First-principles data

single Mo adatom on the Mo_0.75Ta_0.25 surface alloy on Mo(110) (alloyed in the top layer only)
functional: r2SCAN+rVV10
remark: the added element's arrangement is assumed
d<sub>min</sub>(adatom–Mo) at the lowest-energy adsorption site: 2.42 angstrom
adatom height at the lowest-energy site, relative to the outermost atom of the clean surface: 1.75 angstrom
Bader charge at the preferred adsorption site: -0.16 e
absolute value of the Hirshfeld-projected spin moment on the adatom, most stable site: 0.00 μ_B